First-principles data

| compound | symmetry | method | result |
|---|---|---|---|
| K$_{3}$Sc$_{2}$RhO$_{6}$ | C2/m, no. 12 | DFT-r2SCAN | minimum rhodium–oxygen bond distance d$_{min}$ 2.13 Å; minimum scandium–oxygen bond distance d$_{min}$ 2.13 Å; minimum potassium–oxygen bond distance d$_{min}$ 2.65 Å |
| BaAgIn$_{4}$ | Cmcm, no. 63 | DFT-r2SCAN | minimum silver–indium bond distance d$_{min}$ 2.79 Å; d$_{NN}$(In–In) 2.99 Å; minimum barium–indium bond distance d$_{min}$ 3.39 Å |
| Nb$_{2}$(PO$_{4}$)$_{3}$ | Pbcn, no. 60 | DFT-r2SCAN | minimum phosphorus–oxygen bond distance d$_{min}$ 1.52 Å; minimum niobium–oxygen bond distance d$_{min}$ 1.96 Å |
| Pt$_{5}$Cu | Cmmm, no. 65 | DFT-r2SCAN | minimum platinum–copper bond distance d$_{min}$ 2.70 Å; d$_{NN}$(Pt–Pt) 2.70 Å |
| Mg$_{3}$Rh$_{2}$Cu | P4/mmm, no. 123 | DFT-r2SCAN | minimum magnesium–rhodium bond distance d$_{min}$ 2.63 Å; minimum magnesium–copper bond distance d$_{min}$ 2.71 Å |
| TaVW4Mo2 | P-4m2 | DFT-r2SCAN | minimum vanadium–molybdenum bond distance d$_{min}$ 2.72 Å; minimum vanadium–tungsten bond distance d$_{min}$ 2.72 Å; minimum tungsten–molybdenum bond distance d$_{min}$ 2.72 Å; d$_{NN}$(W–W) 2.72 Å; minimum tantalum–molybdenum bond distance d$_{min}$ 2.75 Å |
| Ag2MoO4 | Fd-3m | DFT-r2SCAN | minimum molybdenum–oxygen bond distance d$_{min}$ 1.78 Å; minimum silver–oxygen bond distance d$_{min}$ 2.47 Å |
| Sr$_{2}$Ti$_{2}$O$_{5}$ | Pbam, no. 55 | r²SCAN+U | minimum titanium–oxygen bond distance d$_{min}$ 1.94 Å; minimum strontium–oxygen bond distance d$_{min}$ 2.65 Å |
| Ta$_{2}$MnCo$_{9}$ | P4/mmm, no. 123 | DFT-r2SCAN | d$_{NN}$(Co–Co) 2.54 Å; minimum manganese–cobalt bond distance d$_{min}$ 2.54 Å; minimum tantalum–cobalt bond distance d$_{min}$ 2.54 Å |
| Bi$_{2}$NiScO$_{6}$ | Pc, no. 7 | r²SCAN+U | minimum nickel–oxygen bond distance d$_{min}$ 2.07 Å; minimum scandium–oxygen bond distance d$_{min}$ 2.09 Å; minimum bismuth–oxygen bond distance d$_{min}$ 2.17 Å |
| Sc$_{4}$SBr$_{6}$ | Pbam, no. 55 | r²SCAN+rVV10 | minimum scandium–sulfur bond distance d$_{min}$ 2.45 Å; minimum scandium–bromine bond distance d$_{min}$ 2.71 Å |
| Cs$_{3}$Au$_{2}$ | Pnma, no. 62 | DFT-r2SCAN | minimum cesium–gold bond distance d$_{min}$ 3.60 Å |
| NaPbErCl$_{6}$ | P$\bar{3}$1c, no. 163 | r²SCAN+rVV10 | minimum erbium–chlorine bond distance d$_{min}$ 2.61 Å; minimum sodium–chlorine bond distance d$_{min}$ 2.74 Å; minimum lead–chlorine bond distance d$_{min}$ 2.89 Å |
| LiRuIrSi | F$\bar{4}$3m, no. 216 | DFT-r2SCAN | minimum lithium–iridium bond distance d$_{min}$ 2.50 Å; minimum lithium–ruthenium bond distance d$_{min}$ 2.50 Å; minimum ruthenium–silicon bond distance d$_{min}$ 2.50 Å |
| MoFePt$_{2}$ | I4/mmm, no. 139 | DFT-r2SCAN | minimum molybdenum–iron bond distance d$_{min}$ 2.71 Å; d$_{NN}$(Pt–Pt) 2.71 Å |
| Mn3Si4 | I4/mmm | DFT-r2SCAN | minimum manganese–silicon bond distance d$_{min}$ 2.31 Å |